crystal & space group & theory & remark & ΔEf [eV/atom] \\
\hline
Nb2Ru3Sn2 & R3m & hybrid DFT (HSE06) & - & -0.54 \\
hexagonal Nb₃AlN₂ & P6₃/mmc & DFT (r2SCAN) & - & -0.87 \\
D1a WNi₄ & - & r2SCAN+rVV10 & - & -0.07 \\
Nb4ZnSnC2 & P-6m2 & BEEF-vdW & doubtful: it includes the strain energy of another functional's geometry & -0.42 \\
orthorhombic In₂AsPS₆ & Pmmm & optPBE-vdW & - & -0.28 \\
Sc5BiSiSe3S2 & Cm & PET-OMat-S (machine-learned potential) & - & -1.29 \\
NbZrN2 & C2/m & PET-OMat-S (machine-learned potential) & - & -1.38 \\
tetragonal Ca₂AlO₄ & I4/mmm & r2SCAN-L & doubtful: it includes the strain energy of another functional's geometry & -2.92 \\
rhombohedral AlBAs₂ & R3m & BEEF-vdW & - & -0.03 \\
monoclinic ordered ZnS₀.₆Se₀.₄ & Cm & rSCAN & doubtful: it includes the strain energy of another functional's geometry & -0.92 \\
trigonal PbSi₅C₃Ge₃ & P3m1 & DFT (LDA) & doubtful: it includes the strain energy of another functional's geometry & 0.26 \\
tetragonal Ni₄CoAl₅ & P4/mmm & DFT-PBEsol & - & -0.67 \\